Computed values

At the PET-MAD-S 1.6 (machine-learned potential) level, Sn3P4 [P63/m, No. 176] shows an atomic volume of 29.7 Å3/atom.

At the GW (G₀W₀@PBE) level, rock-salt RbCl [Fm-3m] (-3% biaxial strain in the (001) plane) shows a theoretical E_gap of 7.86 eV. Experiment gives unstrained RbCl (NaCl structure, Fm-3m) a band gap of 8.35 eV.

At the DFT-LDA level, TiMoN2 [P4/mmm, No. 123] shows an E_form of -1.35 eV/atom.

At the r²SCAN level, TiMo3N4 [P2/m, No. 10] (-1.6% (100) biaxial strain) shows an atomic volume of 9.7 Å3/atom.